Simulation summary

formula & symmetry & functional & remark & heat of formation [eV per atom] \\
\hline
trigonal Sn$_{4}$S$_{3}$SeTe$_{4}$ & P3m1 & BEEF-vdW & doubtful: it relaxed to a cell whose proportions differ from the given one's by over 8% & -0.18 \\